DFT results

[hybrid DFT (HSE06)] a regular As-As bond with added NH near the interface of Al2O3 on As-terminated GaAs(001), 1.0 Å into the GaAs from interface 1, the upper As-terminated (001) face of GaAs against Al2O3 (remark: one site in one model; the passivant doesn't stay bonded at the defect): net spin moment (charge state -1) = 1 μB, largest Hirshfeld spin of one atom, on As (charge state -1) = 0.37 μB
[hybrid DFT (HSE06)] near-interface V_O–H defect in the m-HfO2(001)/a-SiO2 stack, defect depth 0.8 Å from interface 2, host m-HfO2 (remark: one site in one model): net spin moment (charge state 0) = 1 μB, length of the H atom's shortest bond, to Hf (charge state 0) = 1.945 Å, intrinsic atomic orbital (IAO) charge of the H atom (charge state 0) = -0.32 e, largest Hirshfeld spin of one atom, on Hf (charge state 0) = 0.50 μB
[hybrid DFT (HSE06)] gallium interstitial near the heterointerface of an amorphous Al2O3 film on amorphous InGa3Zn2O8, 5.2 Å from interface 2 in a-Al2O3, bonded to 4 O for q = +3 and to 1 O for q = +1 (remark: one site in one model): net spin moment (charge state +2) = 1 μB, length of the Ga atom's shortest bond, to O (charge state +2) = 1.904 Å, intrinsic atomic orbital (IAO) charge of the Ga atom (charge state +2) = 0.83 e, largest Hirshfeld spin of one atom, on Ga (charge state +2) = 0.49 μB
[hybrid DFT (HSE06)] a Si vacancy near the interface of SiO2 on 4H-SiC(11-20), 3.8 Å into the 4H-SiC from interface 1, at a site bonded to 4 C (remark: one site in one model): net spin moment (charge state -1) = 3 μB, shortest distance across the vacancy, C-C (charge state -1) = 3.32 Å, largest Hirshfeld spin of one atom, on C (charge state -1) = 0.49 μB
[hybrid DFT (HSE06)] threefold-coordinated Ge (three Ge neighbours) with added OH, close to the interface of HfO2 on Ge(001), depth 0.6 Å in the Ge, lower (001) face against HfO2, interface 2 (remark: one site in one model; the passivant also bonds to other atoms; its depth differs with its charge): net spin moment (charge state 0) = 0.00 μB
[hybrid DFT (HSE06)] interstitial Ga near the interface of amorphous Al2O3 on amorphous InGaZn4O7, 4.7 Å into the amorphous Al2O3 from interface 1, bonded to 5 O at charge +3, bonded to 1 Al + 2 O at charge +1 (remark: one site in one model): net spin moment (charge state +3) = 0.00 μB, length of the Ga atom's shortest bond, to O (charge state +3) = 1.902 Å, intrinsic atomic orbital (IAO) charge of the Ga atom (charge state +3) = 1.16 e
[hybrid DFT (HSE06)] Zn substituting for the Ga of a Ga dangling bond with three N back-bonds near the interface of SiO2 on the polar faces of GaN, 0.6 Å inside GaN from interface 1, SiO2/GaN on the (0001) Ga face (remark: one site in one model): net spin moment (charge state 0) = 0.00 μB, length of the Zn atom's shortest bond, to N (charge state 0) = 1.948 Å, intrinsic atomic orbital (IAO) charge of the Zn atom (charge state 0) = 1.46 e
[DFT (r2SCAN)] extra strontium atom in amorphous hydrogenated silicon carbide (a-SiC:H) with H content of 42%, q = 0 e, averaged over the simulation cells (remark: the glass is a bond-switching model; charge or spin leaves the guest in some cells): net spin moment (at the transition state of migration) = 0.0 μB, distance from Sr to its nearest atom (at the transition state of migration) = 2.31 Å, strain energy of the glass (at the transition state of migration) = 4.79 eV